Simulation summary

r²SCAN gives YBO3 (P21) a density ρ of 4.65 g cm⁻³, a signed distance to the hull of all other phases (positive above) of 107 meV per atom and a cohesive energy per atom of 7.04 eV atom⁻¹.
r²SCAN predicts that RbPaN2 (R-3m) has a G of 45 GPa and a Young's modulus of 118 GPa.
GGA-PBEsol predicts that TiTaMn4 (P63mc) has a magnetization M of 0.00 μB/atom.
r²SCAN predicts that Nb2MnAl5 (P4/nmm) has an enthalpy of formation of -0.38 eV atom⁻¹.
r2SCAN+rVV10 predicts that CaMg3Te4 (R-3m) has a K0 of 49 GPa.
r²SCAN predicts that CrFeNi2 (C2/m) has a cell volume per atom of 11.5 Å3/atom.
r2SCAN+U gives NiW2O6 (Pbcn) a magnetization M of 0.00 μB/atom.
r2SCAN+U gives CrNbVO6 (P-42_1m) a cell volume per atom of 10.5 Å3/atom.
r2SCAN+rVV10 gives YPSe3 (P-1) a calculated band gap of 0.91 eV.
PBEsol+DMFT at 600 K with U = 7.5 eV, paramagnetic gives vanadium(IV) oxide(M) (u: 7.5, double counting: following, bands: pbesol, kelvin: 600) a DMFT gap in the paramagnetic phase of 0.0 eV, a maximum single-axis long-lived local moment of the paramagnetic phase from DMFT of 0.92 μ_B and a largest equal-time local moment along one axis in DMFT of 1.56 μ_B. Experiment gives VO2 (P21/c) a band gap of 0.6 eV (298 K).
r²SCAN predicts that Zr2TiO6 (C2/c) has a K0 of 189 GPa.
r²SCAN gives MnFe4Al3 (I4/mmm) (remark: the magnetic order is undecided) a maximum local magnetic moment of 2.94 μ_B, a magnetic polarization J of 1.35 T and an abs(P(EF)) of 13 %.
G0W0@r2SCAN gives MgBeTe2 (I-42d) (start: r²SCAN) a minimum direct G0W0 band gap (r2SCAN starting point) of 3.54 eV and a ΔEg (direct minus fundamental, G0W0 from r²SCAN) of 0.00 eV.
r²SCAN gives Sr2Fe3PoO6 (Fmm2) a cell volume per atom of 19.6 Å3/atom.
r²SCAN gives Mn2MoN3 (Cm) a maximum local magnetic moment of 3.59 μ_B, a magnetic polarization J of 0.00 T and a ferromagnetic stabilization energy relative to the lowest competing magnetic order of -275 meV per magnetic atom.
PBEsol+DMFT at 600 K, paramagnetic gives MnNb15O11 (P4/mmm) (double counting: following, bands: pbesol, kelvin: 600) a DMFT gap in the paramagnetic phase of 0.0 eV, a mass renormalisation factor within DMFT of 1.15, an electronic specific heat coefficient γ per formula unit from dynamical mean-field theory of 33.9 mJ/(mol K²), a maximum single-axis long-lived local moment of the paramagnetic phase from DMFT of 0.29 μ_B and a largest equal-time local moment along one axis in DMFT of 1.92 μ_B.
r2SCAN+rVV10 predicts that YBi2SbTe6 (P2_1/m) has a magnetization M of 0.00 μB/atom.
HSE06+D3 gives Al2TiS4 (P-4m2) a cell volume per atom of 17.6 Å3/atom.
r²SCAN predicts that La5YGe4 (P1) (remark: the magnetic order is undecided) has a maximum local magnetic moment of 0.06 μ_B, a magnetic polarization J of 0.00 T and an abs(P(EF)) of 1 %.
r2SCAN+rVV10 gives CuCoIn2Se5 (Pc) a density ρ of 5.72 g cm⁻³, a signed distance to the hull of all other phases (positive above) of 57 meV per atom, a cohesive energy per atom of 3.57 eV atom⁻¹ and a D(EF) of 0.37 per eV per atom.
r2SCAN+rVV10 gives TiTeF8 (P2_1) a calculated band gap of 4.65 eV.
r²SCAN predicts that AlBO3 (aluminium orthoborate) (Pna2_1) has a magnetization M of 0.00 μB/atom.
r2SCAN+rVV10 gives InAlSnO4 (Pnma) an enthalpy of formation of -2.10 eV atom⁻¹.
r2SCAN+rVV10 gives KSbTe2 (R-3m) a calculated band gap of 0.99 eV.